Simulation summary

Formula & Space group & System & Theory & Remark & Result \\
\hline
AsGa & F4̄3m & interstitial Ni at the As core of the 90° Shockley partial, Burgers vector 1/6⟨112⟩, line along ⟨110⟩, glide plane (111), core structure: glide set, with the double-period reconstruction, one defect per 16.0 Å of line & HSE06 on r²SCAN geometries & the same calculation in r2SCAN missed its lab check in Si; includes the potential of a charged line, which depends on the cell & binding energy to the dislocation (positive if they attract, Fermi level 0.25 eV above the valence band) 0.40 eV; binding energy to the dislocation (positive if they attract, Fermi level 1.11 eV above the valence band) 1.91 eV \\
HfO₄Zr & Pc & Y incorporated on the Hf sublattice, net spin 2 μB at charge +1 and 1 μB at charge 0, in a metastable form at charge 0 & r²SCAN & the same atoms are lower as another defect; one charge would lose its carrier to a band; such energies were too low in their lab check & vertical emission energy if radiative (electron capture at charge +1) 3.74 eV \\
bare W(110) & - & ordered monolayer of the carboxylic acid C12H24O2 (R-COOH → RCOO* + ½ H2, R = undecyl), 3.54 molecules per nm², 1 per cell & optB88-vdW on rev-vdW-DF2 geometries & not checked against measurements; a carboxylate has bent over, and binds through its carbon too & reaction energy per molecule (from the uncoated surface and the gas, negative if favourable) -3.51 eV \\
pair of neutral Mo and In atoms in vacuum & - & lowest electronic state found, spin-unrestricted & scalar-relativistic r²SCAN & - & expectation value of S² (2.4 Å apart) 9.16; expectation value of S² (2.6 Å apart) 8.88 \\
amorphous Al2O3 with 7.2 OH per nm² & - & reaction Mo(C6H6)2 → Mo(C6H6)* + C6H6 at a full inhibitor layer of bis(dimethylamino)dimethylsilane (bound by SiMe2(NMe2)2 + H* → SiC4H12N* + C2H7N; 1.8 per nm²), less one molecule per cell,, 1.11 nm² cell, gas at 10 Pa & transition-state theory on rev-vdW-DF2//r²SCAN+rVV10 & not checked against measurements; a structure isn't fully relaxed; from a constrained structure, not a true saddle; one patch of a glass that a learned potential made; the slab has a lower form; the true top may be higher; with estimated vibrations & log10 of the reaction probability per collision (250 °C) -18.5 \\
amorphous phase of In-Ga-Zn-O with 3:2:1 cation stoichiometry & - & O atom (bonded to 2 Ga and 1 Zn; 2.65 Å from the defect) at an O vacancy holding one H (charge +1; as H on metal; the missing O was bonded to 3 In and 1 Ga; nearest metals Ga at 2.1 Å, In at 2.2 Å, In at 2.3 Å, In at 2.6 Å and Zn at 3.6 Å) & HSE06 on r²SCAN geometries & such values missed their lab check; a learned potential made the glass; the sign means little, as η is near 1 & quadrupole coupling C_Q of ¹⁷O 4.28 MHz \\
substrate-free HfO₂ film 8 cation layers thick, cut parallel to the (101) plane of the non-polar Pbcn crystal & - & indexed on a 4.9 × 5.7 × 5.2 Å cell, with 3 H2O taken up on each face per 41 Å² cell & r²SCAN+rVV10 & not checked against measurements & change from the bulk in the spacing between cation layers 1 and 2 (counted from the surface, mean of both faces) 3.0 %; change from the bulk in the spacing between cation layers 2 and 3 (counted from the surface, mean of both faces) -0.8 %; change from the bulk in the spacing between cation layers 3 and 4 (counted from the surface, mean of both faces) 0.3 %; change from the bulk in the spacing between cation layers 4 and 5 (counted from the surface, mean of both faces) -0.3 % \\
amorphous phase of In-Ga-Zn-O with 2:1:3 cation stoichiometry & - & O atom (of a hydroxyl; neighbours Zn at 2.01 Å (which has 4 O), Zn at 2.02 Å (4 O), Zn at 2.04 Å (4 O); H at 0.979 Å; 0.98 Å from the defect) at interstitial H (charge +1; as a hydroxyl; nearest metals Zn at 2.5 Å, Zn at 2.5 Å, In at 2.7 Å, Zn at 2.7 Å and In at 3.0 Å) & HSE06 ΔSCF on r²SCAN geometries & a learned potential made the glass; without the cell's charged background, about 0.2 eV higher per unit of positive charge & core-level O 1s binding-energy shift (relative to its element's mean in the defect-free film) 2.27 eV \\
shorted capacitor of polar (Pca21) Hf0.5Zr0.5O2 (001) on W(110) and under Mo(110) & - & 8 cation planes thick, ordered alloy, bcc W and bcc Mo strained to fit the film, abrupt single-domain model, polarization counted from cubic fluorite & PBEsol on r²SCAN+rVV10 geometries & not checked against measurements; sensitive to the k-mesh; such voltages were far off in lab checks, mostly with the wrong sign & built-in voltage (top electron barrier minus bottom, at zero displacement field) -0.12 V \\
gaseous FeCpH(CO) & - & name: carbonyl(cyclopentadienyl)hydridoiron & B2GP-PLYP-D3(BJ)//ωB97X-D3(BJ) & not checked against measurements & adiabatic ionization energy (the cation is rearranged) 6.91 eV \\
CH₃F on α-cristobalite SiO₂(101) with 4.9 single silanols per nm² & - & coverage 0.61 per nm², intact & r²SCAN+rVV10 & - & net Bader charge on the adsorbate 0.01 e; vacuum level shift on adsorption -0.18 eV \\
pair of neutral K and Mn atoms in vacuum & - & lowest electronic state found, spin-unrestricted & scalar-relativistic LDA & unlike r2SCAN's & net number of unpaired spins (1.2 Å apart) 2; net number of unpaired spins (1.3 Å apart) 2; net number of unpaired spins (1.4 Å apart) 2; net number of unpaired spins (1.6 Å apart) 2; net number of unpaired spins (3.25 Å apart) 4 \\